Task: estimate the rSCAN result for the rock-salt MgSe(001) surface (space group Fm-3m) (thickness t = 13.6 Å).
Answer: ionization potential 5.60 eV

Q: What does DFT (PBEsol) give for Hf substituting for Sc in a sheet of Sc2Ge2S5 (25% Hf) (remark: doubtful)?
A: The work function is 5.03 eV.

Q: What does DFT (PBE) give for rock-salt CaSe?
A: The volume is 26.5 Å³/atom.

Q: What does DFT (PBE) give for a neutral Ge-on-Sn antisite (next to 2 Ge, 1 Si and 1 Sn) in Sn2Ge3Si3 (space group P1) (32-atom cell, from the pure elements) (remark: doubtful: it includes the strain energy of another functional's geometry)?
A: The formation energy is -0.31 eV.

Q: What does MACE-MPA-0 (machine-learned potential) give for CoRuCu2Al8 (space group I4/mmm)?
A: The volume is 16.1 Å³/atom.

Q: What does PET-OMat-S (machine-learned potential) give for MnFe2Co (space group P4mm) (remark: without LO-TO splitting)?
A: The highest zone-center phonon is 277 cm-1.

Task: estimate the DFT (PBEsol) result for CuFe2O4 (space group Fd-3m).
Answer: magnetic moment 0.43 μB/atom
Experiment gives it a saturation moment per atom of 0.186 μB (spinel, from saturation magnetisation).

Q: What does DFT (PBE) give for MnFeNi2 (space group P4/mmm)?
A: The lattice constant a is 2.627 Å, the lattice constant c is 6.867 Å, the density is 7.995 g/cm³, the mean distance to the nearest neighbour is 2.519 Å and the shortest distance between two atoms is 2.509 Å.

Q: What does PBEsol+U give for the brookite TiO2(010) surface (thickness t = 9.2 Å)?
A: The electron affinity is 4.88 eV.
When TiO2 (rutile, P42/mnm) is measured, the electron affinity is 3.9 eV (approximate).

Q: What does DFT (PBE) give for Ba3Sr3GaBiO2 (space group P-4m2)?
A: The volume is 30.2 Å³/atom.

Q: What does DFT (PBE) give for a sheet of BiSbTe2Se?
A: The energy of mixing from BiSbTe3 and BiSbSe3 as such sheets is 14.31 meV/atom.

Task: estimate the DFT (PBE) result for the cubic double perovskite Ba2YTaO6(110) surface (thickness t = 9.0 Å).
Answer: electron affinity 3.00 eV